First-principles data

Compound  Symmetry  Theory  Result
PtSnSbS4Cl3  P-1  r2SCAN+rVV10  density ρ 4.40 g/cm3; energy relative to the most stable decomposition products 23 meV per atom; atomisation energy per atom 3.55 eV/atom
orthorhombic SnHfO₄  P2₁2₁2, orthorhombic  DFT (r2SCAN)  density ρ 8.29 g/cm3; energy relative to the most stable decomposition products 37 meV per atom; atomisation energy per atom 6.30 eV/atom
Ag9Sb8O24  Pm  DFT (r2SCAN)  density ρ 7.01 g/cm3; energy relative to the most stable decomposition products 22 meV per atom; atomisation energy per atom 3.89 eV/atom; N(E_F) 0.05 per eV per atom
HgZn2Al3  P63/mmc  DFT (r2SCAN)  density ρ 6.80 g/cm3; energy relative to the most stable decomposition products 102 meV per atom; atomisation energy per atom 2.26 eV/atom; N(E_F) 0.28 per eV per atom